According to evGW0 from r2SCAN, CsRb3Cl4 [Im-3m] has a smallest direct gap from eigenvalue self-consistent GW0 of 8.60 eV.
According to r2SCAN meta-GGA, SrAu2In2 [Pnma, No. 62] has a magnetic moment of 0.0 μ_B/atom.
According to r2SCAN meta-GGA, Re2NiIr2 [I4/mmm, No. 139] has a formation enthalpy of -0.1 eV per atom.
According to r2SCAN+U, NaHf2VF11 [C2/m, No. 12] has a volumetric mass density of 4.94 g/cm3 and an energy above the lowest-energy combination of other phases of -8 meV per atom.
According to r2SCAN meta-GGA, Fe3TiO6 [R3] has a maximum on-site magnetic moment of 3.71 μB, a J_s of 0.46 T and an energy of the lowest non-ferromagnetic order relative to the ferromagnetic state of -144 meV per magnetic atom.
According to HSE06+D3, VO (vanadium monoxide) [P63/mmc, No. 194] has a formation enthalpy of -2.4 eV per atom. In experiments on VO (face-centred cubic, Fm-3m), the formation enthalpy is -431.8 kJ/mol (298 K).
According to r2SCAN+rVV10, Co2Mn2O5(OH)3 [P1, No. 1] has a magnetic moment of 0.2 μ_B/atom.
According to r2SCAN meta-GGA, UW3N6 [P63/mcm, No. 193] has a V/N of 12 Å³/atom.
According to DFT (PBE), Ti2Ga [P63/mmc, No. 194] has a shear modulus of elasticity of 62 GPa and an E-modulus of 160 GPa.
According to r2SCAN meta-GGA, Fe2Se3 (iron(III) selenide) [C2/m, No. 12] has a formation enthalpy of -0.3 eV per atom.
According to r2SCAN+rVV10, CoMnS2 [R3m, No. 160] has a volumetric mass density of 3.85 g/cm3, an energy above the lowest-energy combination of other phases of 21 meV per atom and a cohesive energy E_c of 4.43 eV per atom.
According to DFT (PBE), NdRu2Ge2 [I4/mmm] (remark: 4f moments left out) has a magnetic moment of 0.0 μ_B/atom.
At the r2SCAN meta-GGA level, Cs19K5Sn24 [F-43m, No. 216] shows a formation enthalpy of -0.3 eV per atom.
According to DFT (PBE), AcOI (actinium oxyiodide) [P4/nmm, No. 129] has a volumetric mass density of 6.43 g/cm3 and a cohesive energy E_c of 5.48 eV per atom.
According to r2SCANh, Ra2AcTaO6 [Fm-3m, No. 225] has a formation enthalpy of -3.3 eV per atom.
According to HSE06 hybrid DFT, Ba3NS [C2/m] has a magnetic moment of 0.0 μ_B/atom.
At the r2SCAN+rVV10 level, Y2Se3 (yttrium(III) selenide) [P-3m1, No. 164] shows a V/N of 29 Å³/atom.
According to r2SCAN+U, YFeIrO6 [P312, No. 149] has a maximum on-site magnetic moment of 3.96 μB, a J_s of 0.00 T and an energy of the lowest non-ferromagnetic order relative to the ferromagnetic state of -15 meV per magnetic atom.
According to r2SCAN meta-GGA, HfIr3B2 [P6/mmm, No. 191] has a volumetric mass density of 16.75 g/cm3, an energy above the lowest-energy combination of other phases of 135 meV per atom, a cohesive energy E_c of 7.28 eV per atom and a total DOS at the Fermi energy of 0.36 per eV per atom.
According to r2SCAN+rVV10, Mn2CrTi2N5 [Cm, No. 8] has a magnetic moment of 0.0 μ_B/atom.
According to r2SCAN meta-GGA, La3LuGe3 [R3c] has a volumetric mass density of 6.91 g/cm3, an energy above the lowest-energy combination of other phases of 33 meV per atom, a cohesive energy E_c of 4.89 eV per atom and a total DOS at the Fermi energy of 0.03 per eV per atom.
At the r2SCAN meta-GGA level, TaOs3SiB [P-62m] shows a magnetic moment of 0.0 μ_B/atom.
According to r2SCAN+rVV10, Cs2LiCo(CN)6 [Fm-3m, No. 225] (spin-restricted) has a V/N of 17 Å³/atom.
At the r2SCAN meta-GGA level, Ti3Co4Rh2Sn3 [I4/mmm, No. 139] shows a formation enthalpy of -0.5 eV per atom.